Simulation summary

When MnH3AsO6 (space group P63) is calculated with r2SCAN+rVV10, the atomic volume is 8.8 Å3/atom. When tetragonal ThRu₂Sn₂ (space group I4/mmm) is calculated with DFT (r2SCAN), the atomic volume is 21.6 Å3/atom. We ran DFT (r2SCAN) on BaLa4Ti4O15 (space group P-3c1) and found that its atomic volume is 12.4 Å3/atom. When cubic Mg₂CoH₆ (space group Fm3̄m) is calculated with DFT-PBE, the atomic volume is 7.2 Å3/atom.